r2SCAN+U+rVV10 predicts that F2 Ni1 Te1 in R-3m, no. 166 has a real part of the relative permittivity at 633 nm of -4.7 and an imaginary permittivity ε″ at 633 nm of 0.69.